Computed values

Q: What does r2SCAN+rVV10 give for CsRbAuCl [R3m]?
A: The heat of formation is -1.23 eV/atom.

Q: What does r2SCAN give for Rh2VGe [I4/mmm]?
A: The heat of formation is -0.54 eV/atom.

Task: estimate the r2SCAN+U result for Cs2PuF6 [P-3m1].
Answer: heat of formation -3.55 eV/atom

Task: estimate the r2SCAN result for La3PuO8 [Cmcm].
Answer: heat of formation -3.31 eV/atom

Task: estimate the r2SCAN result for PuO2(SO4) [P21/c].
Answer: heat of formation -2.10 eV/atom

Task: estimate the r2SCAN result for La3Cu9In2 [Immm].
Answer: heat of formation -0.20 eV/atom

Task: estimate the r2SCAN result for LiRhSnO4 [Imma].
Answer: heat of formation -1.63 eV/atom

Q: What does r2SCAN give for Ba6MgAg3 [P2_1/m]?
A: The heat of formation is -0.11 eV/atom.